Crystal & Symmetry & Theory & Pt 5d orbital occupancy per atom & E$_F$-referenced center of mass of the occupied Pt 5d partial DOS [eV] & In 5s orbital occupancy per atom & E$_F$-referenced center of mass of the occupied In 5s partial DOS [eV] & In 5p orbital occupancy per atom & E$_F$-referenced center of mass of the occupied In 5p partial DOS [eV] \\
\hline
Bi1 In3 Pt12 & P4/mmm & r2SCAN & 9.0 & -3.16 & 1.2 & -6.37 & 2.0 & -4.77 \\